First-principles data

Crystal  Space group  Functional  Result
C7H9CuNO7P2  P-1  r²SCAN+rVV10  elastic constant (C24) -0.8 GPa; elastic constant (C25) -5.8 GPa; elastic constant (C26) 9.6 GPa; elastic constant (C34) 9.5 GPa; elastic constant (C35) -2.2 GPa; elastic constant (C36) 4.3 GPa
Tl2PbHfSe4  C2/c  r²SCAN+rVV10  elastic constant (C11) 73.5 GPa; elastic constant (C12) 22.8 GPa; elastic constant (C13) 32.7 GPa; elastic constant (C22) 82.7 GPa; elastic constant (C23) 34.1 GPa; elastic constant (C33) 63.0 GPa
Ca3LaPt4  P4/mmm, No. 123  r2SCAN  elastic constant (C11) 124 GPa; elastic constant (C12) 62.7 GPa; elastic constant (C13) 58.5 GPa; elastic constant (C33) 121 GPa; elastic constant (C44) 29.8 GPa; elastic constant (C66) 32.0 GPa
Gd3NbO7  Cmcm  r2SCAN  elastic constant (C11) 289 GPa; elastic constant (C12) 95.4 GPa; elastic constant (C13) 124 GPa; elastic constant (C22) 206 GPa; elastic constant (C23) 63.9 GPa; elastic constant (C33) 290 GPa